{"compound": "rock-salt NbC", "space_group": "Fm-3m", "system": "+3% (001) biaxial strain", "method": "GGA-PBE", "product of resistivity and electron mean free path in the ab plane [10⁻¹⁶ Ω m²]": 7.515, "out-of-plane (c-axis) ρλ product [10⁻¹⁶ Ω m²]": 7.198, "strain energy per atom [meV/atom]": 41.81, "mean in-plane stress σ∥ (positive = tensile) [GPa]": 18.59}
{"compound": "AlB2-type MgB2", "space_group": "P6/mmm", "method": "r²SCAN", "product of resistivity and electron mean free path in the ab plane [10⁻¹⁶ Ω m²]": 8.727, "out-of-plane (c-axis) ρλ product [10⁻¹⁶ Ω m²]": 10.80, "polycrystalline longitudinal sound velocity [km/s]": 11.05, "polycrystalline transverse sound velocity [km/s]": 6.959, "θD from elastic constants [K]": 1075, "experiment": "Debye temperature = 920 K (calorimetric, effective value from 300 K specific heat)"}
{"compound": "Ca2N", "space_group": "R-3m", "system": "at 3 GPa", "method": "GGA-PBE", "product of resistivity and electron mean free path in the ab plane [10⁻¹⁶ Ω m²]": 20.98, "out-of-plane (c-axis) ρλ product [10⁻¹⁶ Ω m²]": 178.7}
{"compound": "HfVMoC2", "space_group": "R3m", "method": "r²SCAN", "product of resistivity and electron mean free path in the ab plane [10⁻¹⁶ Ω m²]": 16.66, "out-of-plane (c-axis) ρλ product [10⁻¹⁶ Ω m²]": 18.24, "ν_VRH": 0.247, "polycrystalline longitudinal sound velocity [km/s]": 6.652, "polycrystalline transverse sound velocity [km/s]": 3.854, "θD from elastic constants [K]": 555.6}